trigonal HfZr3STe7 [P3m1, trigonal], point defect V(Zr) (q = 0) (site 2 of 3), 48-atom cell, from the pure elements
functional: optPBE-vdW
remark: doubtful: it includes the strain energy of another functional's geometry
energy of formation: 4.6 eV